1. GeZrO₄ (Cmmm), (100) surface, 9.8 Å thick film: MACE-MPA-0+D3(BJ) (machine-learned potential) surface energy σ 1.12 J/m2